Computed values

W(110) with a (2×1) array of threefold-coordinated O adatoms at a coverage of 0.5 ML, reaction RuCp2 → Ru(C5H5)* + C5H5* (RuCp2 = bis(cyclopentadienyl)ruthenium), 1.13 nm² slab cell, gas phase at 10 Pa; transition-state theory on rev-vdW-DF2//r²SCAN+rVV10 (remark: this method missed its lab check on sticking probabilities; a lower path may exist; the product can fall back, so it assumes a further step that takes 1 s; the saddle may be that of another motion; with estimated vibrations); log10 of the net rate per site in s⁻¹ at 150 °C, ignoring competing reactions: -11.9; log10 of the net rate per site in s⁻¹ at 250 °C, ignoring competing reactions: -10.5; log10 of the net rate per site in s⁻¹ at 350 °C, ignoring competing reactions: -10.8; log10 of the net rate per site in s⁻¹ at 450 °C, ignoring competing reactions: -11.1
methylated amorphous SiO$_2$ with 2.8 × 10¹⁴ Si-CH$_3$/cm² and 1.4 × 10¹⁴ OH/cm² (SiOCH model), reaction O-[C3H9Si]* + Co(iPr-amd)2 → O-Co(iPr-amd)* + [C3H9Si]iPr-amd (Co(iPr-amd)2 = bis(N,N'-diisopropylacetamidinato)cobalt) at a full inhibitor layer of (dimethylamino)trimethylsilane (bound by SiMe3(NMe2) + H* → SiC3H9* + C2H7N; 0.7 per nm²), 1.45 nm² slab cell, gas phase at 10 Pa; transition-state theory on ωB97M-V//r²SCAN+rVV10 (remark: not checked against measurements; one patch of a glass that a learned potential made; the slab may have a lower form; with estimated vibrations); log10 of the net rate per site in s⁻¹ at 150 °C, ignoring competing reactions: -18.7; log10 of the net rate per site in s⁻¹ at 250 °C, ignoring competing reactions: -16.0; log10 of the net rate per site in s⁻¹ at 350 °C, ignoring competing reactions: -14.2